First-principles data

With SOGGA, we obtain for MgSn4Te5 in #87 a bulk modulus of 49 GPa.
Calculations on SnPTe3 in #11 with r2SCAN yield a volume per atom of 31.2 Å³ per atom.
Calculations on Mo2W2S7Te in #156 (under uniaxial strain of +1.6% in the [11-20] direction, other dimensions fixed) with r2SCAN+D3(BJ) (remark: doubtful: the gap is so narrow that the bands may be inverted) yield a hole effective mass mh* harmonically averaged over directions of 1.071 m_e.
Calculations on Au4SrAs2 in #166 with r2SCAN yield a formation energy from the elements of -0.35 eV atom⁻¹.